{"compound": "Al2Fe6O", "space_group": "#225", "method": "DFT-r2SCAN", "remark": "doubtful", "lowest optical phonon at the zone centre (negative if imaginary) [cm⁻¹]": -198.3}